First-principles data

An O atom (in CH3AlClO3; bonded to 2 O) of the adsorbed product of the step O-AlMeCl* + O3 → O-AlCl(CH2-OOOH)* (earlier: AlMe2Cl monomer binds at O-H and loses Me as CH4) on α-cristobalite SiO₂(101) surface with 4.9 single silanol groups per nm² (0.61 nm⁻² coverage) was studied in r2SCAN ΔSCF on r2SCAN+rVV10 geometries (remark: its lab check passed, but had no case like this; the product may have lower forms), where its O 1s CLS in the initial-state approximation, relative to the substrate peak equals 3.44 eV.